According to rVV10, a two-dimensional (2D) nanosheet of InGa$_{5}$Te$_{4}$S$_{2}$ [Cm] (1 layer) (remark: doubtful) has an ionization potential of 5.5 eV.
According to WC, CdAl$_{4}$Sb$_{4}$S(11$\bar{2}$0) surface [R3m] (8.7 Å film) has an ionization potential of 5.0 eV.
According to optB88-vdW, Sc$_{2}$Zr$_{2}$O$_{7}$(010) surface [C2/m] (4.4 Å film) has an ionization potential of 6.1 eV.
At the vdW-DF2 level, a two-dimensional (2D) nanosheet of Hf$_{3}$PtS$_{8}$ shows an ionization potential of 6.5 eV.
At the PBEsol level, Pb$_{2}$CdSeTe$_{2}$(010) surface [Imm2] (9.3 Å film) shows an ionization potential of 4.4 eV.
According to r²SCAN+D4, ordered Cd$_{0.2}$Zn$_{0.8}$O(100) surface [I$\bar{4}$] (7.3 Å film) has an ionization potential of 6.1 eV.
According to r2SCAN, LiRaFeF$_{6}$(11$\bar{2}$0) surface [P312] (10.6 Å film) has an ionization potential of 7.6 eV.
At the HSE06 level, a thin film exposing the (110) face of gadolinium chromate(V) (GdCrO$_{4}$) (about 10 Å thick) shows an ionization potential of 6.4 eV.
According to PBEsol, HgZn$_{2}$SSe$_{2}$(100) surface [I$\bar{4}$m2] (6.0 Å film) has an ionization potential of 5.4 eV.
According to HSE12s, a (001) slab of strontium selenate (SrSeO$_{4}$) [P2$_{1}$/c] (6.9 Å film) has an ionization potential of 9.1 eV.
According to EV93, CuAsSe$_{2}$(100) surface [Pna2$_{1}$] (7.6 Å film) has an ionization potential of 4.6 eV.
At the r2SCAN level, a (110) slab of tin ditelluride (SnTe$_{2}$) [Pa$\bar{3}$] (10.6 Å film) shows an ionization potential of 4.3 eV.
At the HSE06 level, ordered In$_{0.5}$Al$_{0.5}$S(110) surface [C2/m] (10.1 Å film) shows an ionization potential of 5.0 eV.
According to LDA+SOC, a two-dimensional (2D) nanosheet of arsenic (As) [P$\bar{3}$m1] (1 layer) has an ionization potential of 5.5 eV.
Experimentally, CuSbS2 (Pnma) has an ionisation energy of 4.98 eV (surface cleaned in vacuo, no thermal treatment, Sb- and S-rich surface, XPS). According to sX-LDA, the (110) surface of CuSbS2 [C2/c] (14.7 Å film) (remark: doubtful: this k-mesh is coarse for a metal) has an ionization potential of 5.5 eV.
According to HSE06, InSnI$_{3}$(110) surface [C2/m] (4.3 Å film) has an ionization potential of 6.3 eV.
According to HSE06, a two-dimensional (2D) nanosheet of molybdenum ditelluride (MoTe$_{2}$) has an ionization potential of 5.2 eV.
At the r²SCAN+rVV10 level, PbAl$_{2}$ZrO$_{6}$(10$\bar{1}$0) surface [P$\bar{3}$m1] (9.0 Å film) shows an ionization potential of 5.2 eV.
At the HISS level, a two-dimensional (2D) nanosheet of Sn$_{2}$GeS$_{2}$Se$_{4}$ [C2/m] (1 layer) shows an ionization potential of 6.7 eV.
According to HISS+SOC, CdSiN$_{2}$(110) surface [I$\bar{4}$2d] (16.9 Å film) has an ionization potential of 6.6 eV.
At the r²SCAN+D4 level, ordered In$_{0.75}$Ga$_{0.25}$As(11$\bar{2}$0) surface [P3m1] (6.3 Å film) shows an ionization potential of 5.5 eV.
At the r²SCAN+SOC level, ScInSe$_{2}$(11$\bar{2}$0) surface [R3m] (7.6 Å film) shows an ionization potential of 5.0 eV.
According to PBEsol, Li$_{2}$MgZnN$_{2}$(11$\bar{2}$0) surface [R3m] (3.5 Å film) has an ionization potential of 3.1 eV.
At the GAM level, Ag$_{3}$PTe$_{4}$(110) surface [Pmn2$_{1}$] (11.3 Å film) shows an ionization potential of 4.8 eV.